Computed values

Tl2NbBr4Cl2 (space group C2/m) by HSE06 => sizes of the largest moments within atomic spheres (Nb) 0.61 μB
TlY(CO3)2 (space group C2/c) by r2SCAN => electrons per atom (filled shells, C 2p) 1.4, band centre from the valence band top (filled shells, C 2p) -6.17 eV, electrons per atom (filled shells, O 2p) 4.7, band centre from the valence band top (filled shells, O 2p) -3.28 eV
TlBiMn2Cl8 (space group P-1) by HSE06 => sizes of the largest moments within atomic spheres (Mn) 4.42 μB
CdThMo3O12 (space group P6_3/m) by r2SCAN => field gradient Vzz (Mo) -2.88 ×10²¹ V/m², field gradient's asymmetry (Mo) 0.11, quadrupole coupling size (Mo) 1.53 MHz, highest NQR line (Mo) 0.459 MHz
Rb2In2As2O (space group C2/m) by r2SCAN+rVV10 => electron density of states mass 0.17 m_e, effective density of conduction states at 300 K 1.8e+18 per cm³, distance to the next conduction band 0.68 eV, hole mass 0.94 m_e, hole density of states mass 3.1 m_e, effective density of valence states at 300 K 1.4e+20 per cm³
YNi12B6 (space group R-3m) by r2SCAN => bulk modulus 214 GPa
Y3Pt4Zn2 (space group C2/m) by r2SCAN => elastic constant (C44) 27.1 GPa, elastic constant (C55) 41.7 GPa, elastic constant (C66) 40.7 GPa, elastic constant (C15) -9.3 GPa, elastic constant (C25) -21.1 GPa, elastic constant (C35) -4.4 GPa
MgPu2Br6 (space group C2/m) by r2SCAN+rVV10 => other spins edge below the valence band top 3.39 eV, other spins edge above the conduction band bottom 1.04 eV